We ran PBEsol on AlPSSe3 in P1 (remark: without LO-TO splitting) and found that its maximum zone-center phonon frequency (no LO-TO splitting) is 502 cm^-1.
When delafossite InAgO2 in R-3m, #166 (+2.4% uniaxial strain along [1-100], other dimensions held) is calculated with optB86b-vdW, the E_strained − E_unstrained is 4.083 meV per atom and the longitudinal stress in uniaxial tension (+) or compression (−) is 3.787 GPa.